DFT results

crystal & case & theory & mean separation of the defect's hydrogen atom from 2 neighbouring tungsten atoms [angstrom] \\
\hline
2H-WSe2 & Cl_Se–H_i complex, 2H phase, experimental lattice parameters, -1 charge state, Cs symmetry & RPBE & 1.826 \\